First-principles data

r²SCAN run on YPt6Cu in P4/mmm, No. 123 finished: Vzz(Y) = -1.50 ×10²¹ V/m², (Vxx − Vyy)/Vzz at the Y site = 0.00, Vzz(Cu) = 0.49 ×10²¹ V/m², (Vxx − Vyy)/Vzz at the Cu site = 0.00, magnitude of e²qQ/h at the Cu site = 2.58 MHz, highest pure quadrupole resonance frequency of copper = 1.29 MHz
r²SCAN run on Ni5Pt6Ga in Immm, No. 71 finished: density of states at the Fermi level with spin-orbit coupling = 0.89 per eV per atom